Simulation summary

short-circuited W(110)/Pca2_1-Hf₀.₅Zr₀.₅O₂(001)/W(110) heterostructure, 8 cation planes thick, ordered alloy, bcc W strained to fit the film, abrupt single-domain model, polarization counted from cubic fluorite, with Ti in place of all the outermost cations at its top interface, polarized toward the top interface
functional: RPBE on r2SCAN+rVV10 geometries
remark: the same calculation in HSE06 missed its lab check
electron Schottky barrier height with polarization pointing away from the interface: 1.50 eV
φ_Bn at the interface where P points from the film into the electrode: 1.76 eV
p-type Schottky barrier with polarisation pointing away from the interface: 2.67 eV
hole Schottky barrier height with polarization pointing toward the interface: 2.41 eV

a-Si₃N₄ surface bearing 4.3 NH₂ groups and 4.3 NH groups per nm², reaction [CHO2]* + MoO2Cl2 → Cl* + [CHO2]MoO2Cl at a full inhibitor layer of HCOOH (bound by HCOOH + NH2* → CHO2* + NH3; 4.3 per nm²), in-plane cell area 1.16 nm², pressure of the gas 10 Pa
functional: transition-state theory on r2SCAN+rVV10
remark: not checked against measurements; from a constrained structure, not a true saddle; its edge-sharing tetrahedra may be unusually reactive; one patch of a glass that a learned potential made; the slab has a lower form; with estimated vibrations
activation energy for reaction out of the adsorbed state from the Arrhenius equation at 400 °C: 0.53 eV
base-10 logarithm of the Arrhenius A factor for reaction from the adsorbed precursor state in s⁻¹ at 400 °C: 13.2
decadic logarithm of the rate coefficient in s⁻¹ for reaction out of the adsorbed state at 400 °C: 9.3
log10 of the reaction probability per surface collision at 400 °C: -2.9

wurtzite Al₀.₇₅Sc₀.₂₅N doped with Be on 6.25% of cation sites and charge-compensated by vacancies on 2.08% of the N sites, 0 GPa, Al₃₃Sc₁₂Be₃N₄₇ quasirandom supercell, single configuration
functional: r2SCAN
remark: the same calculation in r2SCAN+rVV10 missed its lab check
k_t^2: 13.9 %

gas-phase reaction SiH3(GeH3) → SiH3 + GeH3
functional: PBE0-D3(BJ)
bond dissociation enthalpy at 298 K: 298.4 kJ mol⁻¹
molar reaction entropy Δ_rS_m at 298 K and 1 bar: 155 J/(mol K)

amorphous In-Ga-Zn-O (In:Ga:Zn = 10:1:1), O atom (bonded to 4 In at 2.19 to 2.25 Å), pristine structure from quench run 4
functional: r2SCAN with semicore states
remark: such values missed their lab check; a learned potential made the glass
¹⁷O NMR quadrupolar coupling parameter C_Q: -1.91 MHz

bare Mo(110), reaction imidazole → N2C3H3* + H* (by N-H scission), 1.12 nm² cell, gas at 10 Pa
functional: transition-state theory on r2SCAN+rVV10
remark: this method missed its lab check on sticking probabilities; with estimated vibrations
log10(r_net / s⁻¹) per site at 150 °C, competing reactions neglected: 3.5
log10(r_net / s⁻¹) per site at 250 °C, competing reactions neglected: 4.4
log10(r_net / s⁻¹) per site at 350 °C, competing reactions neglected: 4.4
log10(r_net / s⁻¹) per site at 450 °C, competing reactions neglected: 4.4

clean (110) facet of W, reaction Mo(PhEt)2 → C16H19Mo* + H* (by C-H scission; Mo(PhEt)2 = bis(ethylbenzene)molybdenum) at a full inhibitor layer of pyridine (bound by pyridine → C5H4N* + ½ H2; 4.7 per nm²), in-plane cell area 1.48 nm², pressure of the gas 10 Pa
functional: transition-state theory on r2SCAN+rVV10
remark: not checked against measurements; the inhibitors move aside, over an unknown barrier; with estimated vibrations
activation energy for reaction out of the adsorbed state from the Arrhenius equation at 250 °C: 1.69 eV
base-10 logarithm of the Arrhenius A factor for reaction from the adsorbed precursor state in s⁻¹ at 250 °C: 11.6
decadic logarithm of the rate coefficient in s⁻¹ for reaction out of the adsorbed state at 250 °C: -4.6
log10 of the backward rate constant (s⁻¹) at 250 °C: 6.6

gaseous CFClI2, name: chlorofluorodiiodomethane
functional: binary-encounter-Bethe (BEB) theory on Hartree-Fock orbitals with an ωB97M-V threshold
remark: not checked against measurements
maximum total ionisation cross section by electron impact: 15.0 Å²
electron energy at the peak of the ionisation cross section: 66 eV

hydroxylated α-Al2O3(0001), with 15.3 bridging OH per nm², recoil ejection of OH from the surface, OH with 2 O-Al bonds to the surface given a translational kick straight out along the normal, its O starting 0.86 Å under the highest atom, in a 1.37 nm² cell at 0 K
functional: r2SCAN+rVV10 on r2SCAN geometries
remark: not checked against measurements
frozen-fragment dissociation energy for loss of neutral OH: 6.88 eV

a-InGaZnO₄ cooled at a rate of 270 × 10¹² K/s, In atom (bonded to 4 O and 1 H; to 4 O without the defect; 1.97 Å from the defect) at an O vacancy holding two H (charge 0; as two H on metals; the missing O was bonded to 2 In and 2 Ga; nearest metals Ga at 1.8 Å, In at 2.1 Å, Ga at 2.4 Å, In at 2.5 Å and In at 3.6 Å)
functional: r2SCAN
remark: not checked against measurements; a learned potential made the glass; with the core hole its sign may differ
initial-state In 1s binding energy relative to the average for indium in the defect-free film: -0.14 eV
defect-induced initial-state shift in the In 1s binding energy of the same atom: -0.20 eV

3C-SiC in F-43m, B on C's site, charge -1, no free-carrier scattering, 1e20 defects/cm³
functional: PBEsol (partly with r2SCAN force constants) + T-matrix and Boltzmann transport
remark: the same calculation in r2SCAN missed its lab check on dopants that give free carriers; the defect's scattering is probably a little low; the change in the bonds probably reaches beyond the atoms calculated
lattice thermal conductivity κ_L at 300 K including only the force-constant perturbation of the defect: 422 W m-1 K-1

amorphous indium-zinc oxide (5:1 In:Zn), 11 non-hydroxyl O atoms (those within 4 Å of the defect) at interstitial H (charge +1; as a hydroxyl; nearest metals In at 2.4 Å, Zn at 2.5 Å, In at 2.6 Å, Zn at 2.9 Å and In at 3.2 Å)
functional: r2SCAN
remark: not checked against measurements; a learned potential made the glass; without the cell's charged background, about 0.2 eV higher per unit of positive charge
average initial-state O 1s core-level binding energy shift relative to the same atoms in the defect-free structure: 0.15 eV

gas-phase ion-pair formation e⁻ + InMe2Ph → InMePh⁺ + CH3⁻ + e⁻
functional: B2GP-PLYP-D3(BJ)//ωB97X-D3(BJ)
remark: not checked against measurements
thermochemical threshold E_th(0 K): 8.44 eV

monoclinic HfO₂(-111) with hydroxyl coverages of 2.3 OH/nm² (terminal) and 2.3 OH/nm² (bridging), reaction O-Hf(NMe2)3* + H2O → O-Hf(NMe2)2(OH)* + HNMe2 (co-reactant's ligand exchange; following O-H* + Hf(NMe2)4 → O-Hf(NMe2)3* + HNMe2; the grafted Hf is bonded to two O of the surface), 1.31 nm² slab cell
functional: HSE06-D3(BJ)//r2SCAN+rVV10
remark: not checked against measurements
adsorption energy before reaction (negative if bound): -1.26 eV
energy of reaction between isolated reactants and isolated products: -0.63 eV
reaction energy ΔE, separated reactants → adsorbed products (before desorption): -0.88 eV
product desorption energy: 0.25 eV

gaseous Nb(NH2)5
functional: PBE0-D3(BJ)
min. d(Nb-N) (central atom–ligand): 1.971 Å
max. Nb-N bond length (central atom to ligand): 2.020 Å
central Nb atomic charge from intrinsic atomic orbitals: 1.62 e
atoms-in-molecules (AIM) charge of the central Nb atom: 2.64 e

amorphous gallium-zinc oxide (5:1 Ga:Zn), O atom (bonded to 3 Ga; 3.50 Å from the defect) at interstitial H (charge +1; as a hydroxyl; nearest metals Zn at 2.4 Å, Ga at 2.6 Å, Ga at 2.6 Å, Zn at 2.8 Å and Zn at 2.8 Å)
functional: r2SCAN
remark: not checked against measurements; a learned potential made the glass; without the cell's charged background, about 0.2 eV higher per unit of positive charge; with the core hole its sign may differ
initial-state O 1s binding energy relative to the average for oxygen in the defect-free film: -0.39 eV
defect-induced initial-state shift in the O 1s binding energy of the same atom: 0.04 eV

gaseous SbOBr2, name: dibromooxoantimony
functional: ωB97M-V//ωB97X-D3(BJ)
oxygen 2p content of the orbital containing the added electron in the relaxed negative ion: 58 %
bromine 4p content of the orbital containing the added electron in the relaxed negative ion: 22 %
antimony 5s content of the orbital containing the added electron in the relaxed negative ion: 10 %
antimony 5p content of the orbital containing the added electron in the relaxed negative ion: 8 %
root-mean-square radius of the excess electron's orbital at the optimized anion geometry: 2.0 Å

gaseous tetraethoxozirconium (Zr(OEt)4), O atom (bonded to C and Zr; one of 4 alike), in the isolated-molecule limit
functional: RPBE ΔSCF on r2SCAN+rVV10 geometries
remark: its lab check passed, but lacked some of these elements
O 1s ionization potential (IP, relative to vacuum, aligned to one experimental line): 536.37 eV
O 1s BE shift from O with 2 bonded H neighbors in H₂O vapor: -3.53 eV

reaction AlCpI* → Al(Cp)* + I* on Al-terminated Al3Ta(110)
functional: rev-vdW-DF2
remark: this method puts whole depositions too far uphill
surface reaction energy ΔE, each adsorbate in its own cell: 0.20 eV

beta-gallium sesquioxide in C2/m, (F_O + N_O) complex, charge +1, spin 1/2, on the O site with 3 Ga at a mean 1.91 Å and the O site with 3 Ga at a mean 1.87 Å, about C1 symmetry, nucleus: Ga with 3 O at 1.83 to 1.86 Å and 1 N at 1.89 Å, 1.89 Å from the atom with the most spin
functional: HSE06
remark: the isotropic part lacks core polarization
principal value of A(⁶⁹Ga) closest to zero: -113 MHz
middle principal value of A(⁶⁹Ga) by magnitude: -120 MHz
⁶⁹Ga A-tensor eigenvalue of largest magnitude: -123 MHz

the aqueous equilibrium C3H6NO2S⁻ ⇌ C3H5NO2S²⁻ + H⁺, ligand, in any protonation state: L-cysteinate
functional: PBE0-D3(BJ)/SMD//B3LYP-D4 with 12 explicit outer waters
remark: the method's mean absolute error on like measurements is 1.6 log units
dissociation constant (pKa, 25 °C): 7.8

cubic carbon in Fd-3m, Cu_C defect, spin magnetic moments of 3 and 2 μB in charge states 0 and -1, respectively
functional: r2SCAN
remark: such values missed their lab check
reorganization energy in charge state 0, from the optimized geometry of charge state -1: 0.18 eV
Huang–Rhys factor in charge state 0, starting from the geometry of charge state -1: 3.9
energy of the effective phonon mode at charge 0, 1D configuration coordinate for the 0/-1 transition: 47 meV
reorganization energy in charge state -1, from the optimized geometry of charge state 0: 0.15 eV
Huang–Rhys factor in charge state -1, starting from the geometry of charge state 0: 3.4
energy of the effective phonon mode at charge -1, 1D configuration coordinate for the 0/-1 transition: 45 meV

gaseous FeCpH, name: (cyclopentadienyl)hydridoiron
functional: PBE0-D3(BJ)//ωB97X-D3(BJ)
remark: not checked against measurements
vertical IE: 8.03 eV
IP_ad (cation rearranges during geometry optimization): 7.71 eV
vertical EA: 0.56 eV
adiabatic electron affinity E_ea: 0.63 eV
anion VDE: 0.62 eV

Ni2Al3 in P-3m1, interstitial N
functional: r2SCAN
remark: not checked against measurements
formation energy relative to the most stable N site in the extreme Ni-rich limit, where a native defect has zero formation energy: 0.00 eV
formation energy relative to the most stable N site in the extreme Al-rich limit, where a native defect has zero formation energy: 0.86 eV
relative formation energy of N (most stable site = 0) at chemical potentials midway between the two limits: 0.37 eV